DFT results

[r2SCAN] C4KLaN8Si [P2_12_12, no. 18]: C11 = 51.3 GPa, C12 = 65.4 GPa, C13 = 17.5 GPa, C22 = 135 GPa, C23 = 33.1 GPa, C33 = 77.5 GPa
[r2SCAN] Mo5Nb4Ti [P4/mmm, no. 123]: nearest-neighbour bond length d(Ti–Mo) = 2.76 angstrom, nearest-neighbour bond length d(Nb–Mo) = 2.77 angstrom
[HSE06] AsBiKRbZn2 [P3m1, no. 156]: calculated band gap in the presence of spin-orbit coupling = 0.00 eV
[r2SCAN] In2ScSr [Pmma, no. 51]: ε2 at 3 eV excluding the intraband (Drude) term = 11, ε2 at 5 eV excluding the intraband (Drude) term = 6.8
[r2SCAN+rVV10] Br7Ga2Hg2 [Cm, no. 8]: Hg 5d partial density of states at the Fermi level per eV per Hg atom = 0.019, Ga 4s partial density of states at the Fermi level per eV per Ga atom = 0.045, Ga 4p partial density of states at the Fermi level per eV per Ga atom = 0.046, Br 4p partial density of states at the Fermi level per eV per Br atom = 0.095
[r2SCAN] Ag5Al3Mg2 [C2/m, no. 12]: plasma frequency = 6.03 eV, r.m.s. Fermi speed = 9.94 ×10⁵ m/s, interconnect figure of merit ρλ = 14.2 ×10⁻¹⁶ Ω m², minimum plasma energy ħω_p = 5.26 eV, maximum plasma energy ħω_p = 6.75 eV, best-axis ρλ = 11.7 ×10⁻¹⁶ Ω m²
[r2SCAN] PRh2Sn [Pmmn, no. 59]: resistivity–mean free path product along the worst axis = 20.5 ×10⁻¹⁶ Ω m²
[r2SCAN] Ca2CuZn3 [Fmmm, no. 69]: volume per atom = 21.1 A^3/atom
[r2SCAN] Y3Mg2Rh3Zn [Amm2]: nearest-neighbour bond length d(Rh–Zn) = 2.60 angstrom, nearest-neighbour bond length d(Mg–Rh) = 2.67 angstrom, nearest-neighbour bond length d(Y–Rh) = 2.88 angstrom
[r2SCAN+rVV10] Ba2HfSe4 [P2_1/m, no. 11]: linear pressure coefficient of Eg = -76.9 meV/GPa, calculated ∂Eg/∂(ln V) = 2.22 eV, calculated hydrostatic deformation potential of the lowest direct gap (dE/d ln V) = 2.22 eV, bulk modulus under hydrostatic loading = 28.9 GPa
[r2SCAN] Tc2As3 [P-1]: average QTAIM atomic volume of Tc = 14.8 Å^3, average QTAIM atomic volume of As = 17.7 Å^3
[r2SCAN with spin–orbit coupling] CdTe: depth of the split-off band below the valence-band maximum = 0.83 eV, spin splitting of the valence band = 0.00 meV, spin splitting ΔCB = 0.00 meV